amorphous indium gallium zinc oxide with an atomic ratio of In:Ga:Zn = 2:1:3, O atom (bonded to 2 In and 1 Ga; 2.96 Å from the defect) at an O vacancy (charge 0; the missing O was bonded to 2 In and 1 Zn; nearest metals In at 2.0 Å, Zn at 2.3 Å, In at 2.6 Å, Zn at 2.6 Å and In at 3.0 Å)
functional: DFT (r2SCAN)
remark: such values missed their lab check; a learned potential made the glass; it may ionize in a larger cell; the sign means little, as η is near 1
quadrupole coupling C_Q of ¹⁷O: 4.96 MHz
field-gradient asymmetry η: 0.94

ordered Hf0.5Zr0.5O2 (Pc), Ge_Hf, net spin 1 μB at charge -1 and 0 μB at charge -2
functional: DFT (r2SCAN)
remark: one charge is never the lowest (negative U); such energies were too low in their lab check
vertical emission energy if radiative (electron capture at charge -1): 0.42 eV
vertical photoionization energy (electron release from charge -2): 2.72 eV

aluminum (111) (clean starting surface, added bromine coverage 3.6 nm⁻²), recoil ejection of AlBr from the surface, kick along the outward normal to the group AlBr as a whole, which has 6 Al-Al bonds to the surface and whose Al lies 2.35 Å below the highest atom, 0.83 nm² cell at 0 K
functional: DFT (r2SCAN)
mean length of its Al-Al bonds to the surface (before the kick): 2.84 Å
Al-Br bond length within the group (before the kick): 2.35 Å
total Bader charge of the group (before the kick): 0.02 e
Bader charge of the kicked Al (before the kick): 0.79 e
mean Bader charge of the Al bonded to it (before the kick): 0.05 e

α-Al2O3 (R-3c), F on O's site next to interstitial H, net spin 1 μB at charge -1 and 0 μB at charge -2, in a metastable form at charge -1
functional: HISS + one-dimensional multiphonon theory with HSE06 coupling
remark: one charge is never the lowest (negative U); it has rearranged away from the named sites; such values missed their lab check badly, and real capture can be far faster
direct multiphonon capture cross-section at 300 K (electron capture at charge -1): 1.2e-16 cm²

4H-carborundum, B_Si-Mg_Si, 4H polytype, charge 0, spin 3/2, on the quasi-cubic site of Si and the quasi-cubic site of Si, about C1 symmetry, nucleus: C with 1 B at 1.67 Å, 2 Si at 1.88 to 1.89 Å and 1 Mg at 2.12 Å, with the most spin
functional: r2SCAN on HSE06 geometries
remark: the ground state is unsure; in a test radical the isotropic part was over 25% off the all-electron value
isotropic ¹³C hyperfine coupling a: 33.7 MHz
axial ¹³C hyperfine coupling b (A∥ = a + 2b): 17.0 MHz

NH2/NH-terminated β-Si3N4(10-10) (4.5 NH2/nm², 4.5 NH/nm²), etch step (*N)SiF3 + HF(g) + HF(g) → *NH + HF(g) + SiF4(g) (HF breaking the last Si-N back bond, with a second HF as the proton's relay; once the site has reacted with 2 HF; the site also has a dative bond to *NH2), 1.32 nm² cell
functional: r2SCAN+rVV10
zero-point correction to the reaction energy (from the separated reactants to the separated products): 0.03 eV

(0001) surface of hexagonal La2O3, initially bare, after adsorbing 11.6 HCl per square nanometre, 1.20 nm² cell
functional: HSE06//r2SCAN+rVV10
remark: a rebuilt layer, which a real surface needn't reach
highest occupied level of the slab's upper half (relative to vacuum): -8.16 eV
lowest unoccupied level of the slab's upper half (relative to vacuum): -2.46 eV

diffusive transport of thorium along the Σ3[1-10](111) symmetric tilt GB in iridium (fcc)
functional: DFT (PBEsol)
remark: the same calculation in r2SCAN missed its lab check
energy of the substitutional Th above the most stable state of Th there: 0.00 eV
energy of the pair of substitutional Th and a vacancy on Ir sites above the most stable state of Th there: 0.56 eV

gaseous NbCl5(PMe3)⁻, doublet, anion of: pentachloro(trimethylphosphine)niobium
functional: ωB97X-D3(BJ)
highest Hirshfeld spin population on one Cl atom: 0.06
Hirshfeld spin population on the trimethylphosphine ligand: 0.03

monoclinic HfO2 (P21/c), Nb on Hf's site next to Sc on Hf's site, charge -1, spin 1/2, about C1 symmetry, nucleus: Hf with 7 O at 2.05 to 2.26 Å, 3.29 Å from the atom with the most spin
functional: PBEsol on HSE06 geometries
net spin on the atom (in its Voronoi cell): 0.001 electrons

zinc-blende ZnSe (F-43m), vacancy of Se, charge 0, atom: Se with 4 Zn at 2.38 to 2.48 Å, 4.0 Å from the defect
functional: PBEsol ΔSCF on r2SCAN geometries
remark: such values missed their lab check, which had only other elements
core-level Se 3d binding-energy shift (relative to the perfect crystal): 0.15 eV

Ni(iPr-dad)2 adsorbed on Al/Ni-terminated NiAl(110) precovered with 4.9 C2H5 per nm², 1.64 nm² cell, iPr-dad: 1,4-diisopropyl-1,4-diazabutadiene
functional: rev-vdW-DF2
remark: this method missed its lab check on clean surfaces
adsorption energy (negative if bound): -0.78 eV
change in adsorption energy from the clean surface (positive if weaker): 0.38 eV

orthorhombic ordered Mg0.5Zn0.5O (Pmc2_1), N_O, an ordered alloy, on the 2a site with 2 Mg + 2 Zn neighbours at a mean 1.98 Å
functional: hybrid DFT (HSE06)
remark: a further charge may be stable; not checked against measurements
highest stable charge: 3 e
lowest stable charge: -1 e

orthorhombic (Pca2_1) Hf0.5Zr0.5O2(001) ferroelectric capacitor with W(110) electrodes at zero bias, 8 cation planes thick, ordered alloy, bcc W strained to fit the film, abrupt single-domain model, polarization counted from cubic fluorite, with W in place of all the outermost cations and 1 O added for each outermost cation at its top interface
functional: LDA on r2SCAN+rVV10 geometries
remark: not checked against measurements; such voltages were far off in lab checks, mostly with the wrong sign
built-in voltage (top electron barrier minus bottom, at zero displacement field): 0.25 V

V_O–H pair near the monoclinic HfO2(001)/amorphous SiO2 heterointerface, 0.8 Å into the monoclinic HfO2 from interface 2
functional: HISS
remark: one site in one model; includes a wider rearrangement of the stack; not checked against measurements
binding energy (positive if bound) relative to a free H atom (charge -1 before and after): 3.55 eV
binding energy (positive if bound) relative to a free H atom (Fermi level at the CBM of monoclinic HfO2): 3.55 eV

orthorhombic (Pca2_1) HfO2(111) ferroelectric capacitor with Ru(0001) electrodes at zero bias, 6 cation planes thick, hcp Ru strained to fit the film, abrupt single-domain model, polarization counted from cubic fluorite, with 1/2 F added for each outermost cation at its top interface, polarized away from the top interface
functional: LDA on r2SCAN+rVV10 geometries
remark: not checked against measurements
shift of the top interface's electron barrier from the stoichiometric interface's: 0.44 eV

reaction PH* → H* + P* on Al/Cu-terminated η2-CuAl(001) (axes b < c < a)
functional: rev-vdW-DF2
remark: not checked against measurements
reaction energy (each species adsorbed separately): -0.49 eV

gaseous BMe3(AsH3), name: (arsine)trimethylboron
functional: binary-encounter-Bethe (BEB) theory on G0W0 levels//ωB97X-D3(BJ)
remark: not checked against measurements
total electron-impact ionization cross section at 12 eV: 0.512 Å²
total electron-impact ionization cross section at 15 eV: 2.45 Å²
total electron-impact ionization cross section at 20 eV: 6.86 Å²
total electron-impact ionization cross section at 30 eV: 12.8 Å²
total electron-impact ionization cross section at 50 eV: 16.9 Å²
total electron-impact ionization cross section at 70 eV: 17.4 Å²

C diffusion along the Σ13 (431)[-111] symmetric tilt grain boundary in fcc Cu
functional: DFT (r2SCAN)
remark: this method missed its lab check
migration barrier of the interstitial C (along [-111]): 0.82 eV
migration barrier of the interstitial C (along [2-57]): 1.10 eV

hexagonal tantalum diboride (P6/mmm), Fe diffusion by exchange with a vacancy, on Ta's site, paired with a vacancy of Ta
functional: optB86b-vdW on r2SCAN geometries
magnetic moment of Fe (at the transition state): 0 μB

HfF4(-111) surface, reaction Hf(acac)4* → Hf vacancy + Hf(acac)4(g) at a top Hf atom (originally bonded to 6 F), 1.78 nm² cell
functional: ωB97M-V//r2SCAN+rVV10
remark: not checked against measurements; a state may be metastable; crowded by its periodic images
desorption energy of the etch product: 3.52 eV

aqueous-phase ligand substitution [Zn(H2O)6]²⁺ + C5H10NO2S⁻ → [Zn(C5H10NO2S)(H2O)3]⁺ + 3 H2O, ligand, in any protonation state: L-methioninate
functional: r2SCAN-D4/SMD//B3LYP-D4 with no outer waters
remark: the same calculation in ωB97M-V/SMD missed its lab check; the method's mean absolute error on like measurements is 10.1 log units
log10 of the binding constant at 25 °C: 14.4

wurtzite GaN (P63mc), Al on Ga's site next to Zn on Ga's site, charge -1
functional: DFT (r2SCAN)
Bader charge of N (one atom 1.1 Å from the defect's centre): -1.81 e
Bader charge of N (mean over 2 atoms 2.5 Å from the defect's centre): -1.81 e
Bader charge of N (mean over 2 atoms 2.6 Å from the defect's centre): -1.61 e
Bader charge of Ga (mean over 4 atoms 2.7 Å from the defect's centre): 1.61 e
Bader charge of N (one atom 3.3 Å from the defect's centre): -1.80 e
Bader charge of N (one atom 3.4 Å from the defect's centre): -1.61 e

gaseous Ir(iPr-amd)(C2H4), name: (N,N'-diisopropylacetamidinato)(ethylene)iridium
functional: ωB97M-V//ωB97X-D3(BJ)
Ir 5d share of the extra electron's orbital in the relaxed anion: 70 %
Ir 6s share of the extra electron's orbital in the relaxed anion: 21 %
C 2p share of the extra electron's orbital in the relaxed anion: 7 %
root-mean-square radius of the extra electron's orbital in the relaxed anion: 1.5 Å